Simulation summary

PBEsol run on SrAgTeF [P4/nmm, tetragonal], Sb substitutional on Te (Sb(Te)), 1-in-8 replacement finished: substitutional energy = 1.18 eV
PET-OMAD-S (machine-learned potential) run on HfNi2B2 [I4/mmm], Zr substituting for Hf, 1 in 5 finished: substitutional energy = 0.02 eV
r2SCAN+rVV10 run on V7Co [Im-3m, cubic], Mo substitutional on vanadium (Mo(V)) (next to 8 V), 1-in-28 replacement finished: substitutional energy = -0.25 eV
r2SCAN+D3(BJ) run on 1T-TiTe2 [P-3m1], Ta substituting for Ti, 1 in 9 finished: substitutional energy = 1.31 eV
SevenNet-l3i5 (machine-learned potential) run on Pb3O4 [Pbam, orthorhombic], Br substitutional on O (Br(O)) (3-fold site), 1-in-16 replacement finished: substitutional energy = 1.26 eV
r2SCAN run on Y6AsN2S2 [C2/m, monoclinic], Ti substitutional on Y (Ti(Y)) (site 1 of 2), 1-in-24 replacement finished: substitutional energy = 1.68 eV
AM05 run on MgPt5Pd2 [C2/m, monoclinic], In substitutional on Pd (In(Pd)), 1-in-8 replacement (remark: doubtful: it includes the strain energy of another functional's geometry) finished: substitutional energy = -1.29 eV
r2SCAN run on AgAlO2 [P6_3/mmc, hexagonal], Cu substitutional on Ag (Cu(Ag)), 1-in-8 replacement finished: substitutional energy = -0.21 eV